First-principles data

As$_{2}$Cr$_{3}$O$_{2}$Sr$_{2}$ [I4/mmm]; r2SCAN; quadrupole coupling size (As) 28.3 MHz; highest NQR line (As) 14.1 MHz; field gradient Vzz (O) 5.46 ×10²¹ V/m²; field gradient's asymmetry (O) 0.55; quadrupole coupling size (O) 3.38 MHz; highest NQR line (O) 0.964 MHz
Cl$_{2}$F$_{4}$NaV [C2/m]; r2SCAN; quadrupole coupling size (V) 7.23 MHz; highest NQR line (V) 1.55 MHz; field gradient Vzz (Cl) 12.0 ×10²¹ V/m²; field gradient's asymmetry (Cl) 0.00; quadrupole coupling size (Cl) 23.6 MHz; highest NQR line (Cl) 11.8 MHz
Br$_{6}$KNaW [P$\bar{3}$1c]; r2SCAN+U+rVV10; quadrupole coupling size (Na) 0.628 MHz; highest NQR line (Na) 0.314 MHz; field gradient Vzz (W) 29.3 ×10²¹ V/m²; field gradient's asymmetry (W) 0.00; field gradient Vzz (Br) 28.7 ×10²¹ V/m²; field gradient's asymmetry (Br) 0.23
Ca$_{2}$MgZn$_{2}$ [Cmmm]; r2SCAN; quadrupole coupling size (Mg) 7.25 MHz; highest NQR line (Mg) 2.15 MHz; field gradient Vzz (Zn) 5.12 ×10²¹ V/m²; field gradient's asymmetry (Zn) 0.19; quadrupole coupling size (Zn) 15.1 MHz; highest NQR line (Zn) 4.50 MHz
TiV2Sn [P42/mmc]; r2SCAN; quadrupole coupling size (V) 2.81 MHz; highest NQR line (V) 0.594 MHz; field gradient Vzz (Sn) -4.97 ×10²¹ V/m²; field gradient's asymmetry (Sn) 0.43
ordered Zr$_{0.5}$Ti$_{0.5}$Ga [P4/mmm]; r2SCAN; quadrupole coupling size (Ti) 12.9 MHz; highest NQR line (Ti) 2.74 MHz; field gradient Vzz (Ga) -9.55 ×10²¹ V/m²; field gradient's asymmetry (Ga) 0.20; quadrupole coupling size (Ga) 39.5 MHz; highest NQR line (Ga) 19.9 MHz
EuHfO$_{7}$Si$_{2}$ [C2]; r2SCAN; quadrupole coupling size (Hf) 1201 MHz; highest NQR line (Hf) 254 MHz; field gradient Vzz (Si) 2.33 ×10²¹ V/m²; field gradient's asymmetry (Si) 0.96
F$_{6}$GaKZn [Imma]; r2SCAN; quadrupole coupling size (Zn) 12.6 MHz; highest NQR line (Zn) 3.60 MHz; field gradient Vzz (Ga) 4.24 ×10²¹ V/m²; field gradient's asymmetry (Ga) 0.23; quadrupole coupling size (Ga) 17.5 MHz; highest NQR line (Ga) 8.83 MHz
Ba$_{2}$CoO$_{6}$Ta [I4/mmm]; r2SCAN+U; quadrupole coupling size (Co) 120 MHz; highest NQR line (Co) 25.8 MHz; field gradient Vzz (Ta) 17.8 ×10²¹ V/m²; field gradient's asymmetry (Ta) 0.01; quadrupole coupling size (Ta) 1365 MHz; highest NQR line (Ta) 293 MHz
BaCaAu4In2 [R-3m]; r2SCAN; quadrupole coupling size (Ca) 0.641 MHz; highest NQR line (Ca) 0.137 MHz; field gradient Vzz (In) 14.0 ×10²¹ V/m²; field gradient's asymmetry (In) 0.00; quadrupole coupling size (In) 262 MHz; highest NQR line (In) 43.6 MHz
YCaBaSbO6 [F-43m, No. 216]; r2SCAN; quadrupole coupling size (O) 3.34 MHz; highest NQR line (O) 0.961 MHz
BaCeN$_{4}$Tc [P2$_{1}$/m]; r2SCAN; quadrupole coupling size (Tc) 21.9 MHz; highest NQR line (Tc) 3.66 MHz